rev-vdW-DF2 gives the surface reaction WOCl₂_ads → WCl₂_ads + O_ads on single-crystal W(110) (remark: this method missed its lab check; no saddle, as the path falls straight to the products) a proposed-path barrier height above the adsorbed initial state of 0.34 eV.
RPBE//rev-vdW-DF2 gives dissociation of adsorbed AlH₃F into adsorbed AlH₃ and an adsorbed F atom on Al-terminated γ-TiAl(110) (remark: a bond is so stretched that an adsorbate may be little more than its pieces; the barrier may be far too high, as the path may not begin at the reactant's lowest pose) a forward activation barrier from the adsorbed reactant of 0.86 eV.
PBEsol on rescaled r2SCAN geometries gives a pair of Al atoms, each substituting for Ru, in hexagonal Ru [P6₃/mmc] (96-site supercell, 2.79 Å apart, on lattice sites 2.71 Å apart, sharing 4 host neighbours) (remark: the same calculation in r2SCAN missed its lab check on indium's pairs in Cu and Ag; the interaction reaches far, so further shells and periodic images may matter; may not be converged with the k-mesh) a binding energy of the complex (positive if association is favoured) of -0.030 eV.
r2SCAN+rVV10 predicts that the reaction O-H* + InMe3 → O-InMe2* + CH4 (first ligand exchange) on amorphous SiO₂ surface with 4.1 OH groups per square nanometer (1.45 nm² cell) (remark: one patch of a glass that a learned potential made) has a d_In–O (newly formed bond, final state) of 2.24 Å.
transition-state theory on optB88-vdW//r2SCAN+rVV10 gives the reaction HfCp2Cl2 → HfC10H10Cl* + Cl* (HfCp2Cl2 = dichlorobis(cyclopentadienyl)hafnium) on OH-terminated amorphous HfO₂ (6.7 OH nm⁻²) (1.19 nm² cell, gas at 10 Pa) (remark: r2SCAN+rVV10 missed its lab check on sticking probabilities; one patch of a glass that a learned potential made; the saddle covers only part of the step; with estimated vibrations) a log10[k(250 °C)/s⁻¹] for the adsorbed precursor state reacting of 0.1.
PBEsol ΔSCF on r2SCAN+rVV10 geometries gives a C atom (bonded to 3 H and C; one of 3 alike) of gaseous tert-butanethiol (tBuSH) (isolated molecule) a C 1s XPS binding energy on the vacuum scale with single-line experimental calibration of 290.61 eV and a C 1s CLS relative to C coordinated to 4 H in an isolated CH₄ molecule of -0.23 eV.
B3LYP-D4/C-PCM predicts that the first transition state in the aqueous cleavage of the Si-O bond of Si(OH)3-OSiH3 (a cluster model of SiO2) by water (helped by ethylenediamine) (3 further explicit waters, etchant at 1 mol/L, associative path; at this point: Si-O forms and 2 H transfers) has an internuclear distance of the scissile Si–O bond to the leaving group of 1.689 Å, an absolute value of the imaginary frequency of 619 cm^-1, a d(Si–O) of the forming bond of 2.153 Å and an entering group–reaction centre–leaving group angle of 178 degrees.
GGA-PBEsol gives Nb segregated to the coincidence interface between Mo(110) and TiN(001) (one solute atom per 0.84 nm², matched at 12:10 surface cells, rotated by 26.2°, TiN strained by -1.9% and -4.1%) (remark: the same calculation in r2SCAN missed its lab check; an idealized interface, with no sites tried inside the TiN; the fracture surfaces are metastable) a Rice-Wang ΔW_sep per solute, solute retained on the cleaved TiN surface (< 0 embrittling) of 4.82 eV.
harmonic transition-state theory on rev-vdW-DF2 predicts that the reaction SiO* → O* + Si* on Ru/Si-terminated CsCl-type RuSi(110) (remark: this method missed its lab check on barriers; a pose that displaces a surface atom is lower) has a log10 of the rate constant of the forward reaction in s⁻¹ at 200 °C of 3.4, a log10 of the rate constant of the forward reaction in s⁻¹ at 300 °C of 4.9 and a log10 of the rate constant of the forward reaction in s⁻¹ at 400 °C of 5.9.
rev-vdW-DF2 predicts that the band of the antisymmetric Si-N stretch of NH bonded to two Si (one mode per cell) at the reacting site after the step N-H* + SiMe3(NMe2) → N-SiMe2(NMe2)* + CH4 on β-phase Si₃N₄ (0001) surface with areal densities of 6.0 NH₂/nm² and 6.0 NH/nm² (1.5 nm² cell) (remark: not checked against measurements; the product may have lower forms) has an infrared intensity I⊥ (per cell, field perpendicular to the surface plane) of 120 km/mol.
HSE gives a La atom occupying a Ce lattice site (La_{Ce}) in ceria (CeO₂) (remark: less sure for a partly filled d or f shell; r2SCAN misplaces the host's 4f levels; the host's gap may be too narrow; not checked against measurements) a (3+/2+) charge transition level above the VBM of 0.47 eV, a (3+/2+) charge transition level below the CBM of 3.16 eV, a (2+/+) charge transition level above the VBM of 0.89 eV, a (2+/+) charge transition level below the CBM of 2.74 eV, a (+/-) charge transition level above the VBM of 1.10 eV and a (+/-) charge transition level below the CBM of 2.53 eV.
transition-state theory on rev-vdW-DF2//r2SCAN+rVV10 gives the reaction Si2H6(g) → SiH3* + SiH3* (dissociative adsorption) at the two atoms of the upper terrace's last dimer (bare Si and bare Si) on otherwise H-passivated Si(001)-2×1 surface with rebonded SB steps (4.73 nm² cell) (remark: r2SCAN+rVV10 missed its lab check on barriers) a log10 of the reaction rate per free site in s⁻¹ from the gas at 1 Torr and 400 °C of 0.2, a log10 of the reaction rate per free site in s⁻¹ from the gas at 1 Torr and 600 °C of 0.6, a log10 of the reaction rate per free site in s⁻¹ from the gas at 1 Torr and 800 °C of 0.8, a log10 of the reaction rate per free site in s⁻¹ from the gas at 1 Torr and 1000 °C of 1.0, a log10 k (s⁻¹) for barrier crossing from the adsorbed state, 400 °C of 9.0 and a log10 k (s⁻¹) for barrier crossing from the adsorbed state, 600 °C of 9.7.
RPBE//rev-vdW-DF2 predicts that the dissociation of adsorbed AlH(CH₃)₂Cl into adsorbed AlH(CH₃)₂ and Cl on the Al/Ni-terminated NiAl(110) surface has a forward activation barrier from the adsorbed reactant of 0.52 eV.
rev-vdW-DF2 predicts that cluster of 6 Pt atoms on freestanding single-layer MoS₂ with one S vacancy per 16 top-layer S sites (lowest form found, unreacted with the surface) (remark: the same calculation in r2SCAN+rVV10 missed its lab check; each separated part has a vacancy of its own) has a −E_form per atom of the adsorbed cluster, relative to isolated adatoms (positive = stable) of -1.12 eV, an energy to remove one atom from the cluster as an isolated adatom of -1.04 eV, a reaction energy for dissociation into adsorbed fragments of 4 and 2 atoms of 0.09 eV and a reaction energy for dissociation into adsorbed fragments of 3 and 3 atoms of 0.36 eV.
r2SCAN on r2SCAN+rVV10 geometries predicts that a surface Zr atom (bonded to H and 6 O; 1.3 Å below the adsorbate-free surface's top heavy atom) beside reacted SiHMe3 (split into C3H9Si (on O) and H (on Zr)) on bare monoclinic ZrO2(-111) (coverage 0.75 per nm²) (remark: other products may be lower) has a ground-state QTAIM charge of Zr of 2.56 e and a Bader atomic charge q(Zr) in the core-hole final state, hole charge counted of 2.56 e.
GGA-PBEsol gives tetragonal (P42/nmc) ZrO2 with Sc on 12.5% of the cation sites and Nb on 12.5% of the cation sites (stress-free, one quasi-random Zr24Sc4Nb4O64 cell) (remark: the same calculation in r2SCAN+rVV10 missed its lab check) a mean strain-clamped static permittivity, electronic plus ionic of 50.5, a minimum principal static dielectric constant (clamped, constant strain) of 21.4, an intermediate principal clamped static permittivity ε^S of 58.3 and a highest principal static k value at fixed strain of 71.7.